First-principles data

[SevenNet-l3i5 (machine-learned potential)] CsRbK2Zn2O4 (Amm2, orthorhombic): elastic Debye temperature = 210.0 K
[PET-OMat-S (machine-learned potential)] Au4Ag (I4/mmm): volume = 18 Å³/atom
[PET-OMAD-S (machine-learned potential)] Cd6S5Se (R3m, rhombohedral): elastic constant C44 = 13.72 GPa, Poisson's ratio (Hill average) = 0.374, longitudinal speed of sound in a polycrystal = 4.006 km/s, transverse speed of sound in a polycrystal = 1.798 km/s, elastic Debye temperature = 205.8 K
[PBEsol] RuRhPtAl3 (Amm2, orthorhombic), ε_biax = +1.5% in the (001) plane: density of states within about 0.2 eV of the Fermi level = 0.231 states/eV per atom, energy relative to the unstrained cell = 6.747 meV/atom, mean in-plane stress, positive in tension = 5.165 GPa